DFT results

## RbSbO3 (space group R-3), element: O
GIPAW in r2SCAN-L, on the structure from r2SCAN results
average ¹⁷O NMR shift δ: 228 ppm
largest ¹⁷O CSA span: 262 ppm